Computed values

Formula; Symmetry; Theory; Remark; Hole effective mass m_h* harmonically averaged over directions [m_e]
tetragonal KRbRuSe₂Cl₄; I4̄m2; r²SCAN+D3(BJ); doubtful: the gap is so narrow that the bands may be inverted; 0.565
tetragonal In₂SnF₄; I4/mmm; LDA; doubtful: the gap is so narrow that the bands may be inverted; 1.093